Simulation summary

At the r2SCAN+rVV10 level, rhombohedral Tl2CdGeBr6 [R3, no. 146] shows an avg. Bader charge (Tl) of 0.73 e, an avg. Bader charge (Cd) of 1.08 e, an avg. Bader charge (Ge) of 1.04 e and an avg. Bader charge (Br) of -0.60 e.

At the r2SCAN+rVV10 level, Y3Te2Se2 [C2/m] shows a number of electrons in occupied 4d states per Y atom of 2.0, a number of electrons in occupied 5s states per Te atom of 1.7, a centroid of the occupied Te 5s PDOS (EF = 0) of -11.76 eV, a number of electrons in occupied 5p states per Te atom of 4.6, a centroid of the occupied Te 5p PDOS (EF = 0) of -3.26 eV and a number of electrons in occupied 4p states per Se atom of 4.7.